Formula; Case; Theory; Remark; Result
bare Ge(100) slab with buckled Ge–Ge dimers in p(2×2) periodicity; AsH3 adsorbed, lateral cell area: 1.28 nm²; transition-state theory on rev-vdW-DF2//r²SCAN+rVV10; this method missed its lab check on desorption; "Arrhenius desorption activation energy of the intact molecule at 250 °C 0.50 eV; log10[k_des,mol (s⁻¹)] at 150 °C 9.2; log10[k_des,mol (s⁻¹)] at 250 °C 10.4; log10[k_des,mol (s⁻¹)] at 350 °C 11.2; log10[k_des,mol (s⁻¹)] at 450 °C 11.7"
amorphous TiO2 with 4.1 OH/nm²; trimethoxy(propyl)silane adsorbed, lateral cell area: 1.46 nm²; transition-state theory on optB88-vdW//r²SCAN+rVV10; "not checked against measurements; one patch of a glass that a learned potential made"; "Arrhenius desorption activation energy of the intact molecule at 250 °C 1.38 eV; log10[k_des,mol (s⁻¹)] at 150 °C 4.0; log10[k_des,mol (s⁻¹)] at 250 °C 7.2; log10[k_des,mol (s⁻¹)] at 350 °C 9.3; log10[k_des,mol (s⁻¹)] at 450 °C 10.8"
clean (110) facet of Mo; "Mo(CO)6 adsorbed on a full inhibitor layer of acetylacetone (enol) (bound by Hacac → C5H7O2* + ½ H2; 3.3 per nm²), lateral cell area: 1.54 nm²"; transition-state theory on optB88-vdW//r²SCAN+rVV10; "not checked against measurements; with estimated vibrations"; "Arrhenius desorption activation energy of the intact molecule at 250 °C 0.46 eV; log10[k_des,mol (s⁻¹)] at 150 °C 10.9; log10[k_des,mol (s⁻¹)] at 250 °C 12.0; log10[k_des,mol (s⁻¹)] at 350 °C 12.7"
Ru(0001) with O adatoms occupying 25% of the hcp hollow sites in a (2×2) array; H2 adsorbed, lateral cell area: 1.01 nm²; transition-state theory on rev-vdW-DF2//r²SCAN+rVV10; not checked against measurements; "Arrhenius desorption activation energy of the intact molecule at 250 °C 0.47 eV; log10[k_des,mol (s⁻¹)] at 150 °C 9.2; log10[k_des,mol (s⁻¹)] at 250 °C 10.3; log10[k_des,mol (s⁻¹)] at 350 °C 11.0; log10[k_des,mol (s⁻¹)] at 450 °C 11.5"
amorphous Al2O3 with 7.2 OH/nm²; "MoF6 adsorbed on a full inhibitor layer of butylphosphonic acid (bound by BuPO3H2 + OH* → PC4H10O3* + H2O; 5.4 per nm²), less one molecule per cell,, lateral cell area: 1.11 nm²"; transition-state theory on optB88-vdW//r²SCAN+rVV10; "not checked against measurements; one patch of a glass that a learned potential made; the reference layer relaxed to a lower form; the slab has a lower form; with estimated vibrations"; "Arrhenius desorption activation energy of the intact molecule at 400 °C 0.74 eV; log10[k_des,mol (s⁻¹)] at 250 °C 8.1; log10[k_des,mol (s⁻¹)] at 400 °C 9.8; log10[k_des,mol (s⁻¹)] at 550 °C 10.8"
amorphous SiO2 with 4.1 OH per nm²; "HfCl4 adsorbed on a full inhibitor layer of acetic acid (bound by AcOH + OH* → C2H3O2* + H2O; 3.4 per nm²), 1.45 nm² cell"; transition-state theory on optB88-vdW//r²SCAN+rVV10; "not checked against measurements; one patch of a glass that a learned potential made; the slab has a lower form; with estimated vibrations"; "Arrhenius desorption activation energy of the intact molecule at 250 °C 1.36 eV; log10[k_des,mol (s⁻¹)] at 150 °C 1.6; log10[k_des,mol (s⁻¹)] at 250 °C 4.7; log10[k_des,mol (s⁻¹)] at 350 °C 6.8"
bare NiSi(010), in the setting Pnma, whose b is the shortest axis; (dimethylamino)trimethylsilane adsorbed, 1.13 nm² cell; transition-state theory on optB88-vdW//r²SCAN+rVV10; "not checked against measurements; the slab has a lower form"; "Arrhenius desorption activation energy of the intact molecule at 250 °C 1.24 eV; log10[k_des,mol (s⁻¹)] at 150 °C 4.4; log10[k_des,mol (s⁻¹)] at 250 °C 7.2; log10[k_des,mol (s⁻¹)] at 350 °C 9.1; log10[k_des,mol (s⁻¹)] at 450 °C 10.5"
clean (111) facet of Cu; "HfCl4 adsorbed on a full inhibitor layer of 1-hexyne (bound by BuCCH → C6H9* + ½ H2; 6.1 per nm²), less one molecule per cell,, lateral cell area: 1.48 nm²"; transition-state theory on optB88-vdW//r²SCAN+rVV10; "not checked against measurements; the adsorbed precursor has a lower state, perhaps behind a barrier; with estimated vibrations"; "Arrhenius desorption activation energy of the intact molecule at 250 °C 0.57 eV; log10[k_des,mol (s⁻¹)] at 150 °C 9.7; log10[k_des,mol (s⁻¹)] at 250 °C 11.0; log10[k_des,mol (s⁻¹)] at 350 °C 11.9"
amorphous Si3N4 with surface densities of 4.3 NH2 and 4.3 NH per nm²; "bis(ethylcyclopentadienyl)ruthenium adsorbed on a full inhibitor layer of 1,2,4-triazole (bound by triazole + NH2* → C2H2N3* + NH3; 3.4 per nm²), less one molecule per cell,, lateral cell area: 1.16 nm²"; transition-state theory on optB88-vdW//r²SCAN+rVV10; "not checked against measurements; one patch of a glass that a learned potential made; the slab has a lower form; with estimated vibrations"; "Arrhenius desorption activation energy of the intact molecule at 250 °C 1.25 eV; log10[k_des,mol (s⁻¹)] at 150 °C 3.4; log10[k_des,mol (s⁻¹)] at 250 °C 6.2; log10[k_des,mol (s⁻¹)] at 350 °C 8.1"
clean (110) facet of W; "tetraisopropoxohafnium adsorbed on a full inhibitor layer of aniline (bound by aniline → C6H6N* + ½ H2; 2.0 per nm²), lateral cell area: 1.48 nm²"; transition-state theory on rev-vdW-DF2//r²SCAN+rVV10; "not checked against measurements; with estimated vibrations"; "Arrhenius desorption activation energy of the intact molecule at 250 °C 1.70 eV; log10[k_des,mol (s⁻¹)] at 150 °C 3.1; log10[k_des,mol (s⁻¹)] at 250 °C 7.0; log10[k_des,mol (s⁻¹)] at 350 °C 9.6"
amorphous HfO2 with 6.7 OH/nm²; "HfCl4 adsorbed on a full inhibitor layer of 3-hexyne (bound by hexyne + H* → C6H11*; 2.5 per nm²), less one molecule per cell,, lateral cell area: 1.19 nm²"; transition-state theory on rev-vdW-DF2//r²SCAN+rVV10; "not checked against measurements; one patch of a glass that a learned potential made; with estimated vibrations"; "Arrhenius desorption activation energy of the intact molecule at 250 °C 1.45 eV; log10[k_des,mol (s⁻¹)] at 150 °C 0.5; log10[k_des,mol (s⁻¹)] at 250 °C 3.8; log10[k_des,mol (s⁻¹)] at 350 °C 6.0"
Cu2O(100) surface bearing 5.6 bridging OH groups per nm², representing the native oxide of copper; tetrakis(ethylmethylamido)hafnium adsorbed, lateral cell area: 1.43 nm²; transition-state theory on r²SCAN+rVV10; not checked against measurements; "Arrhenius desorption activation energy of the intact molecule at 250 °C 1.43 eV; log10 of the frequency factor for molecular desorption in s⁻¹ at 250 °C 21.7; log10[k_des,mol (s⁻¹)] at 150 °C 4.7; log10[k_des,mol (s⁻¹)] at 250 °C 7.9; log10[k_des,mol (s⁻¹)] at 350 °C 10.1; log10[k_des,mol (s⁻¹)] at 450 °C 11.7"